Relaxed structures from a DFT study of interstitial Ni at the Ga core of the Frank partial of vacancy type in GaAs (F-43m)

They can include metastable forms and reference structures, such as a clean host or a free molecule. Learned potentials proposed many of the starting structures, and made any amorphous part.

The defect in the dipole's cell (As308Ga308Ni, charge -2), relaxed in r2SCAN:
617
Lattice="21.3215 -21.2769 -1.8854 20.0624 21.2769 1.9412 0 0 16.0337" pbc="T T T"
As 23.962 -11.864 0.05
Ga 26.28 -11.029 0.026
As 26.279 -8.574 0.027
Ga 28.524 -7.596 -0.005
As 33.076 -7.539 0.024
Ga 7.852 -6.622 0.045
As 28.457 -5.19 -0.016
Ga 24.032 -4.502 0.038
As 7.904 -4.154 0.033
Ga 30.535 -3.951 0.009
Ga 10.268 -3.599 -0.03
Ga 3.332 -2.947 0.032
As 24.211 -2.076 0.032
Ga 26.554 -1.256 0.015
As 3.487 -0.462 0.043
As 37.711 -0.337 0.046
As 19.098 -18.317 0.092
Ga 21.483 -17.566 0.095
As 21.58 -15.101 0.073
Ga 23.935 -14.326 0.06
Ga 16.967 -14.044 0.078
As 17.012 -11.586 0.072
Ga 19.358 -10.912 0.066
Ga 12.424 -10.372 0.079
As 19.388 -8.467 0.064
As 12.44 -7.919 0.091
Ga 21.713 -7.724 0.053
Ga 14.811 -7.367 0.061
Ga 35.237 -6.254 0.062
As 21.727 -5.281 0.054
As 14.847 -4.938 0.063
Ga 17.197 -4.315 0.07
As 35.185 -3.729 0.126
Ga 37.552 -2.847 0.075
As 17.264 -1.9 0.096
Ga 19.587 -1.169 0.079
Ga 12.703 -0.586 0.098
Ga 14.969 2.112 0.22
Ga 30.332 -1.701 0.736
As 12.611 1.742 0.873
Ga 9.474 7.559 1.786
As 7.353 6.183 1.939
As 14.097 7.638 1.923
As 9.526 10.007 1.878
Ga 11.7 11.28 1.894
Ga 27.446 -14.298 2.036
As 27.446 -11.808 2.041
Ga 29.651 -10.667 2.014
As 29.683 -8.236 2.033
Ga 25.157 -7.741 2.041
Ga 31.841 -7.018 2.042
As 25.161 -5.292 2.043
As 31.75 -4.637 2.042
Ga 27.43 -4.362 2.026
As 4.489 -3.825 2.034
Ga 6.879 -3.152 2.035
Ga 33.67 -3.026 2.047
As 27.833 -1.953 2.03
Ga 23.077 -1.257 2.049
Ni 32.267 -1.145 2.035
As 7.164 -0.641 2.024
As 34.163 0.066 2.041
Ga 4.803 0.326 2.022
As 23.022 1.177 2.046
Ga 31.917 1.352 2.032
Ga 25.342 1.936 2.034
As 4.962 2.826 2.011
Ga 7.37 3.614 2.018
As 32.187 3.746 2.023
Ga 34.593 4.115 2.025
As 25.325 4.352 2.025
As 18.548 4.526 2.045
Ga 27.669 4.932 2.022
Ga 20.838 5.304 2.028
As 34.677 6.595 2.014
As 27.727 7.372 2.007
As 20.848 7.746 1.995
Ga 30.097 7.902 2.01
Ga 23.164 8.481 1.999
Ga 16.337 8.582 1.964
As 30.116 10.357 2.001
As 23.183 10.928 1.984
As 16.3 11.023 1.952
Ga 25.52 11.613 1.991
Ga 18.602 11.873 1.966
As 25.551 14.063 1.98
As 18.618 14.33 1.958
Ga 20.957 15.112 1.969
As 21.022 17.573 1.963
As 22.67 -18.399 2.103
Ga 17.952 -17.442 2.103
As 25.106 -15.147 2.068
As 18.074 -14.967 2.084
Ga 20.431 -14.247 2.08
As 20.484 -11.786 2.07
As 13.546 -11.293 2.074
Ga 22.819 -11.021 2.058
Ga 15.901 -10.682 2.077
As 22.846 -8.565 2.055
As 15.924 -8.235 2.077
Ga 18.275 -7.598 2.069
As 8.948 -7.543 2.057
Ga 11.299 -6.94 2.066
As 18.305 -5.165 2.073
As 11.317 -4.458 2.071
Ga 20.624 -4.434 2.061
Ga 13.729 -4.101 2.068
As 20.742 -2.001 2.063
As 13.711 -1.708 2.076
Ga 16.094 -1.073 2.083
Ga 38.939 0.473 2.052
As 16.271 1.317 2.095
Ga 18.54 2.095 2.064
Ga 14.002 5.248 2.129
As 11.576 4.737 2.534
Ga 30.338 -1.698 3.338
As 12.753 1.502 3.388
As 10.85 6.869 3.663
Ga 12.902 8.258 3.907
As 12.891 10.682 3.925
As 15.126 14.244 3.945
As 17.466 17.612 3.95
As 19.957 20.888 3.949
Ga 26.268 -11.028 4.049
As 12.441 -7.909 4.047
Ga 28.5 -7.56 4.042
Ga 35.239 -6.256 4.049
As 35.186 -3.731 3.976
Ga 3.333 -2.951 4.029
Ga 37.552 -2.846 4.045
Ga 19.585 -1.163 4.048
As 3.492 -0.467 4.001
Ga 1.15 0.403 3.996
As 30.622 0.602 4.014
Ga 21.889 2.015 4.047
Ga 15.053 2.108 4.029
As 8.553 2.621 4.046
Ga 3.737 3.655 3.997
As 28.751 4.12 4.05
As 21.929 4.453 4.037
Ga 24.24 5.185 4.043
Ga 17.44 5.347 4.047
As 31.204 7.015 4.036
Ga 33.577 7.526 4.025
As 24.276 7.621 4.003
As 17.44 7.78 3.988
Ga 26.614 8.283 3.991
Ga 19.736 8.59 3.999
As 26.636 10.72 3.989
As 19.741 11.04 3.976
Ga 29.006 11.274 4.004
Ga 15.118 11.768 3.954
Ga 22.067 11.803 3.984
As 22.106 14.261 3.974
Ga 24.458 14.978 3.984
Ga 17.436 15.139 3.958
Ga 19.837 18.408 3.959
As 19.106 -18.33 4.106
Ga 21.487 -17.572 4.11
As 21.577 -15.107 4.087
Ga 23.931 -14.331 4.077
Ga 16.947 -14.072 4.087
As 23.954 -11.867 4.066
As 17.002 -11.609 4.078
Ga 19.349 -10.924 4.075
Ga 12.428 -10.363 4.064
As 26.27 -8.572 4.054
As 19.385 -8.476 4.072
Ga 21.711 -7.731 4.062
As 33.081 -7.553 4.054
Ga 14.808 -7.348 4.087
Ga 7.844 -6.618 4.061
As 21.728 -5.287 4.063
As 28.442 -5.164 4.077
As 14.837 -4.914 4.095
Ga 24.034 -4.507 4.054
Ga 17.193 -4.312 4.076
As 7.888 -4.146 4.064
Ga 30.532 -3.946 4.07
As 24.212 -2.08 4.061
As 17.263 -1.896 4.063
Ga 26.557 -1.264 4.055
Ga 12.707 -0.78 4.134
As 37.71 -0.337 4.059
Ga 8.24 0.123 4.148
Ga 35.398 0.617 4.089
As 26.425 1.128 4.052
As 19.582 1.268 4.091
As 35.64 3.138 4.059
As 15.18 4.498 4.089
Ga 31.121 4.571 4.078
Ga 10.257 -3.624 4.177
Ga 11.032 3.091 4.251
As 10.347 -1.207 4.815
Ga 28.629 1.814 4.809
Ga 9.557 7.322 5.788
As 9.59 9.856 5.83
As 7.342 6.147 5.902
As 13.998 7.506 5.942
Ga 11.7 11.258 5.946
Ga 27.489 -14.304 6.049
As 27.482 -11.802 6.038
Ga 29.713 -10.67 5.954
As 29.766 -8.2 6.005
Ga 31.902 -6.819 6.033
As 4.454 -3.839 6.042
Ga 34.059 -2.988 6.027
Ga 23.007 -1.264 6.04
As 34.138 -0.326 6.041
Ga 4.656 0.347 6.031
Ga 31.967 0.917 6.028
Ga 25.254 1.89 6.049
As 4.945 2.828 6
As 32.171 3.465 6.039
Ga 7.371 3.606 6.019
As 25.352 4.331 6.031
Ga 27.679 5.059 6.027
Ga 20.821 5.294 6.04
As 34.65 6.565 6.037
As 27.709 7.463 6.017
As 20.859 7.738 5.998
Ga 30.096 7.926 6.034
Ga 16.249 8.512 5.983
Ga 23.172 8.484 6.003
As 30.121 10.375 6.017
As 23.183 10.928 5.99
As 16.276 10.975 5.962
Ga 25.525 11.595 5.998
Ga 18.581 11.849 5.975
As 25.55 14.05 5.991
As 18.609 14.313 5.963
Ga 20.949 15.103 5.972
As 21.021 17.567 5.961
As 22.686 -18.398 6.117
Ga 17.926 -17.478 6.105
As 25.131 -15.141 6.077
As 18.052 -14.995 6.092
Ga 20.411 -14.265 6.088
As 20.469 -11.802 6.08
As 13.526 -11.286 6.083
Ga 22.803 -11.033 6.07
Ga 15.889 -10.708 6.082
As 22.828 -8.578 6.07
As 15.918 -8.265 6.078
Ga 25.136 -7.754 6.06
Ga 18.265 -7.612 6.076
As 8.959 -7.548 6.064
Ga 11.346 -7.069 6.078
As 25.123 -5.312 6.074
As 18.292 -5.18 6.077
As 11.4 -4.643 6.084
Ga 20.609 -4.447 6.064
Ga 27.376 -4.375 6.106
As 31.89 -4.324 6.056
Ga 13.739 -3.997 6.1
Ga 6.821 -3.152 6.065
As 20.68 -2.015 6.059
As 13.856 -1.555 6.139
Ga 16.209 -1.03 6.079
As 6.916 -0.625 6.085
Ga 38.957 0.459 6.06
As 22.963 1.168 6.051
As 16.07 1.371 6.133
Ga 18.405 2.111 6.077
Ga 34.533 4.084 6.055
As 18.519 4.537 6.069
Ga 13.907 5.062 6.077
As 27.663 -1.967 6.165
As 12.111 3.422 6.387
As 10.38 -1.17 7.342
Ga 28.614 1.804 7.288
As 10.702 6.848 7.844
Ga 29.539 -1.714 7.904
Ga 12.841 8.168 7.948
As 15.121 14.24 7.943
As 17.463 17.61 7.937
Ga 26.284 -11.031 8.047
Ga 28.542 -7.617 8.03
As 7.902 -4.15 8.05
Ga 10.268 -3.598 7.986
Ga 3.332 -2.948 8.046
Ga 8.328 0.219 7.964
Ga 1.154 0.405 8.037
As 30.553 0.485 8.011
As 26.398 1.111 8.049
As 8.582 2.826 8.046
As 35.612 3.058 8.042
Ga 3.762 3.66 8.007
As 28.736 4.114 8.015
As 21.931 4.454 8.04
Ga 31.122 4.493 8.028
Ga 24.238 5.189 8.015
As 31.2 6.959 8.026
Ga 33.558 7.525 8.033
As 24.269 7.624 8.014
As 17.45 7.778 7.983
Ga 26.607 8.28 8.035
Ga 19.743 8.587 7.992
As 12.885 10.618 7.953
As 26.63 10.717 8.014
As 19.742 11.036 7.981
Ga 28.997 11.275 8.017
Ga 15.103 11.753 7.958
Ga 22.065 11.798 7.991
As 22.097 14.255 7.98
Ga 24.445 14.968 7.988
Ga 17.436 15.135 7.961
Ga 19.843 18.407 7.959
As 19.991 20.886 7.96
As 19.1 -18.333 8.109
Ga 21.484 -17.571 8.112
As 21.576 -15.107 8.09
Ga 23.933 -14.328 8.078
Ga 16.932 -14.09 8.095
As 23.963 -11.867 8.068
As 16.989 -11.624 8.089
Ga 19.336 -10.939 8.083
Ga 12.416 -10.375 8.096
As 26.288 -8.578 8.053
As 19.367 -8.491 8.082
As 12.433 -7.923 8.107
Ga 21.69 -7.746 8.074
As 33.071 -7.485 8.052
Ga 14.804 -7.373 8.076
Ga 7.85 -6.617 8.062
Ga 35.264 -6.267 8.066
As 21.69 -5.305 8.077
As 28.528 -5.218 8.056
As 14.839 -4.944 8.077
Ga 23.987 -4.53 8.074
Ga 17.188 -4.319 8.08
Ga 30.573 -3.872 8.057
As 35.269 -3.737 8.061
Ga 37.62 -2.848 8.07
As 24.042 -2.101 8.087
As 17.243 -1.903 8.097
Ga 26.323 -1.292 8.075
Ga 19.558 -1.167 8.069
Ga 12.707 -0.586 8.111
As 3.49 -0.464 8.061
As 37.706 -0.346 8.067
Ga 35.347 0.513 8.057
As 19.579 1.264 8.051
Ga 21.881 2.017 8.054
As 15.123 4.512 8.12
Ga 17.398 5.347 8.08
Ga 14.97 2.111 8.234
Ga 10.734 4.352 8.161
As 12.612 1.742 8.888
Ga 9.475 7.564 9.804
As 14.106 7.629 9.948
As 9.531 10.016 9.89
Ga 11.691 11.312 9.934
Ga 29.689 -10.632 10.031
As 29.765 -8.179 10.048
Ga 27.424 -4.363 10.043
As 27.748 -1.942 10.049
As 7.167 -0.641 10.041
Ga 4.806 0.326 10.039
Ga 31.851 0.963 10.049
As 4.964 2.826 10.028
As 32.146 3.466 10.04
Ga 7.372 3.615 10.035
Ga 34.526 4.036 10.042
As 25.306 4.361 10.042
Ga 27.653 4.926 10.039
Ga 20.837 5.304 10.044
As 7.356 6.186 9.956
As 34.637 6.531 10.031
As 27.72 7.367 10.023
As 20.847 7.746 10.011
Ga 30.094 7.885 10.026
Ga 23.161 8.483 10.015
Ga 16.342 8.58 9.982
As 30.111 10.345 10.017
As 23.18 10.93 10
As 16.304 11.022 9.967
Ga 25.518 11.615 10.007
Ga 18.605 11.871 9.982
As 25.55 14.065 9.996
As 18.621 14.329 9.969
Ga 20.959 15.111 9.983
As 21.022 17.572 9.971
As 22.675 -18.399 10.119
Ga 17.928 -17.479 10.111
As 25.113 -15.141 10.084
As 18.056 -14.997 10.098
Ga 20.416 -14.265 10.095
Ga 27.455 -14.284 10.052
As 20.473 -11.802 10.085
As 27.47 -11.787 10.057
As 13.533 -11.309 10.085
Ga 22.81 -11.032 10.074
Ga 15.887 -10.698 10.09
As 22.837 -8.576 10.071
As 15.91 -8.25 10.091
Ga 25.149 -7.749 10.057
Ga 18.258 -7.612 10.085
As 8.945 -7.541 10.071
Ga 11.296 -6.94 10.082
Ga 31.9 -6.798 10.058
As 25.155 -5.303 10.059
As 18.277 -5.178 10.089
As 11.315 -4.457 10.088
Ga 20.589 -4.446 10.077
As 31.895 -4.295 10.057
Ga 13.727 -4.102 10.084
As 4.487 -3.824 10.051
Ga 6.877 -3.151 10.053
Ga 34.047 -2.948 10.065
As 20.638 -2.01 10.08
As 13.711 -1.709 10.092
Ga 22.929 -1.24 10.065
Ga 16.094 -1.075 10.098
As 34.065 -0.309 10.059
Ga 38.941 0.46 10.069
As 22.994 1.188 10.063
As 16.27 1.313 10.11
Ga 25.318 1.949 10.051
Ga 18.538 2.093 10.08
As 18.548 4.524 10.062
Ga 14.007 5.24 10.151
As 11.578 4.737 10.553
As 12.755 1.501 11.404
As 10.851 6.873 11.679
Ga 12.904 8.26 11.923
As 12.896 10.687 11.942
Ga 28.519 -7.584 12.039
As 28.516 -5.196 12.038
Ga 3.333 -2.951 12.049
As 24.045 -2.101 12.041
Ga 26.327 -1.298 12.033
As 3.495 -0.468 12.018
Ga 1.156 0.403 12.013
Ga 15.056 2.099 12.048
As 35.612 3.061 12.048
Ga 3.742 3.66 12.013
Ga 31.121 4.49 12.05
As 31.199 6.956 12.03
Ga 33.56 7.509 12.03
As 24.271 7.626 12.021
As 17.444 7.778 12.006
Ga 26.609 8.283 12.006
Ga 19.738 8.59 12.018
As 26.633 10.721 12.004
As 19.743 11.04 11.994
Ga 29.003 11.278 12.013
Ga 15.127 11.768 11.971
Ga 22.068 11.803 12.002
As 15.139 14.246 11.962
As 22.105 14.262 11.991
Ga 24.458 14.979 12.002
Ga 17.452 15.134 11.975
As 17.488 17.605 11.967
Ga 19.853 18.405 11.976
As 19.963 20.884 11.967
As 19.106 -18.33 12.118
Ga 21.487 -17.572 12.123
As 21.578 -15.107 12.102
Ga 23.932 -14.33 12.091
Ga 16.944 -14.076 12.097
As 23.957 -11.867 12.08
As 16.997 -11.613 12.091
Ga 26.272 -11.03 12.061
Ga 19.343 -10.931 12.089
Ga 12.426 -10.364 12.075
As 26.28 -8.575 12.061
As 19.372 -8.485 12.086
As 12.438 -7.911 12.062
Ga 21.695 -7.743 12.074
As 33.076 -7.497 12.058
Ga 14.805 -7.351 12.102
Ga 7.844 -6.617 12.077
Ga 35.265 -6.269 12.079
As 21.695 -5.304 12.073
As 14.831 -4.916 12.113
Ga 23.993 -4.53 12.051
Ga 17.185 -4.315 12.098
As 7.888 -4.145 12.081
Ga 30.572 -3.869 12.053
As 35.269 -3.737 12.074
Ga 37.619 -2.846 12.085
As 17.243 -1.898 12.094
Ga 19.558 -1.16 12.09
As 37.705 -0.345 12.072
As 30.555 0.486 12.088
Ga 35.346 0.515 12.06
As 26.398 1.106 12.052
As 19.573 1.27 12.114
Ga 21.878 2.02 12.071
As 8.554 2.621 12.063
As 28.736 4.107 12.062
As 15.187 4.488 12.108
As 21.923 4.457 12.058
Ga 24.233 5.191 12.063
Ga 17.444 5.344 12.066
Ga 10.258 -3.623 12.195
Ga 29.54 -1.711 12.198
Ga 12.712 -0.781 12.154
Ga 8.242 0.123 12.166
Ga 11.033 3.09 12.269
As 10.35 -1.207 12.835
Ga 28.614 1.802 12.807
Ga 9.558 7.325 13.803
As 27.669 -1.965 13.946
As 7.343 6.15 13.919
As 9.595 9.864 13.851
Ga 11.691 11.29 13.94
Ga 29.714 -10.671 13.979
As 29.767 -8.201 14.02
Ga 27.379 -4.373 14.006
Ga 4.656 0.347 14.049
Ga 25.254 1.892 14.05
As 4.946 2.829 14.017
As 32.169 3.463 14.043
Ga 7.371 3.607 14.035
Ga 34.531 4.082 14.034
As 25.352 4.332 14.046
Ga 27.678 5.059 14.044
As 34.647 6.563 14.035
As 14.005 7.497 13.951
As 27.708 7.463 14.028
As 20.86 7.739 14.019
Ga 30.095 7.925 14.017
Ga 16.252 8.512 13.999
Ga 23.172 8.485 14.024
As 30.119 10.373 14.018
As 23.183 10.929 14.009
As 16.279 10.976 13.981
Ga 25.525 11.596 14.015
Ga 18.584 11.849 13.995
As 25.55 14.051 14.009
As 18.611 14.313 13.986
Ga 20.952 15.103 13.993
As 21.02 17.567 13.987
As 22.684 -18.396 14.133
Ga 17.949 -17.442 14.113
As 25.131 -15.14 14.093
As 18.069 -14.967 14.106
Ga 27.488 -14.304 14.066
Ga 20.424 -14.25 14.103
As 20.477 -11.79 14.094
As 27.482 -11.802 14.053
As 13.534 -11.274 14.095
Ga 22.81 -11.025 14.083
Ga 15.898 -10.698 14.096
As 22.832 -8.572 14.078
As 15.923 -8.256 14.094
Ga 25.139 -7.75 14.061
As 8.961 -7.551 14.079
Ga 18.27 -7.606 14.093
Ga 11.347 -7.071 14.095
Ga 31.901 -6.819 14.063
As 25.126 -5.308 14.052
As 18.294 -5.175 14.096
As 11.401 -4.644 14.102
Ga 20.611 -4.444 14.086
As 31.89 -4.324 14.055
Ga 13.739 -3.997 14.121
As 4.454 -3.839 14.061
Ga 6.821 -3.153 14.083
Ga 34.059 -2.988 14.102
As 20.681 -2.013 14.095
Ga 23.008 -1.262 14.088
Ga 16.21 -1.031 14.116
As 6.917 -0.625 14.102
As 34.138 -0.326 14.077
Ga 38.958 0.459 14.078
Ga 31.966 0.916 14.074
As 22.963 1.169 14.071
Ga 18.405 2.11 14.103
As 18.52 4.537 14.091
Ga 13.909 5.054 14.09
Ga 20.822 5.295 14.065
As 13.856 -1.556 14.165
As 16.071 1.369 14.157
As 12.112 3.416 14.405
Ga 28.63 1.816 15.286
As 10.378 -1.172 15.362
As 10.702 6.847 15.858
Ga 12.84 8.168 15.944
As 12.885 10.618 15.937
Ga 8.327 0.219 15.981
Ga 35.398 0.616 16.028
As 26.425 1.135 16.048
As 35.639 3.134 16.031
Ga 3.76 3.661 16.023
As 28.75 4.126 16.027
Ga 31.121 4.572 15.999
Ga 24.246 5.184 16.036
As 31.203 7.016 16.02
Ga 33.572 7.54 16.039
As 24.274 7.62 16.032
As 17.45 7.779 16.001
Ga 19.743 8.588 16.012
As 26.632 10.717 16.03
As 19.743 11.037 16.001
Ga 29 11.271 16.027
Ga 15.102 11.754 15.976
Ga 22.066 11.799 16.01
As 15.12 14.241 15.98
As 22.097 14.255 16.001
Ga 24.446 14.968 16.007
Ga 17.435 15.136 15.985
As 17.462 17.611 15.994
Ga 19.842 18.408 15.991
As 19.991 20.887 15.972
Ga 1.15 0.407 16.054
As 30.619 0.599 16.086
As 19.588 1.263 16.075
Ga 21.893 2.013 16.079
As 8.581 2.826 16.063
As 15.123 4.513 16.137
As 21.937 4.451 16.062
Ga 17.397 5.349 16.099
Ga 26.612 8.28 16.05
Ga 10.733 4.35 16.175
